First-principles data

LAK on r2SCAN geometries predicts that an O atom (bonded to 1 In, 1 Ga and 3 Zn; to 1 Ga and 3 Zn without the defect; 3.02 Å from the defect) at an O vacancy (charge 0; the missing O was bonded to 1 In, 2 Ga and 1 Zn; nearest metals In at 1.7 Å, Ga at 2.0 Å, Zn at 2.1 Å, Ga at 2.2 Å and In at 3.7 Å) in a-In–Ga–Zn–O with cation ratio In:Ga:Zn = 3:1:2 (remark: such values missed their lab check; a learned potential made the glass; it may ionize in a larger cell) has a quadrupole coupling C_Q of ¹⁷O of 2.29 MHz.

LAK on r2SCAN geometries gives an O atom (bonded to 2 In and 1 Ga; to 2 In and 2 Ga without the defect; 2.37 Å from the defect) at interstitial H (charge +1; as a hydroxyl; nearest metals Ga at 2.4 Å, In at 2.7 Å, In at 2.7 Å, Ga at 2.9 Å and Ga at 3.1 Å) in a-In–Ga–Zn–O with cation ratio In:Ga:Zn = 4:1:1 (remark: such values missed their lab check; a learned potential made the glass) a quadrupole coupling C_Q of ¹⁷O of 2.82 MHz.

LAK on r2SCAN geometries gives an O atom (bonded to 3 In and 1 Zn; 3.14 Å from the defect) at an O vacancy (charge +2; the missing O was bonded to 4 In and 1 Zn; nearest metals Zn at 2.2 Å, In at 2.5 Å, In at 2.6 Å, In at 2.7 Å and In at 2.8 Å) in amorphous In-Zn oxide (In:Zn = 5:1) (remark: such values missed their lab check; a learned potential made the glass) a quadrupole coupling C_Q of ¹⁷O of 2.77 MHz.

LAK on r2SCAN geometries gives an O atom (bonded to 1 Ga and 2 Zn; to 2 Ga and 2 Zn without the defect; 2.70 Å from the defect) at an O vacancy holding two H (charge 0; as two H on metals; the missing O was bonded to 2 Ga and 1 Zn; nearest metals Ga at 1.8 Å, Zn at 2.0 Å, Zn at 2.5 Å, Zn at 2.6 Å and Zn at 3.5 Å) in amorphous Ga-Zn oxide (Ga:Zn = 1:2) (remark: such values missed their lab check; a learned potential made the glass; includes a lasting rearrangement of the glass; the sign means little, as η is near 1) a quadrupole coupling C_Q of ¹⁷O of 4.04 MHz.